Simulation summary

HCl on Cl-functionalized α-cristobalite SiO2(101) (4.9 Cl per nm²) (adsorbed without dissociation, 0.61/nm²) was studied in rev-vdW-DF2//r2SCAN+rVV10 (remark: not checked against measurements), where its adsorption energy E_ads (negative = exothermic) equals -0.15 eV.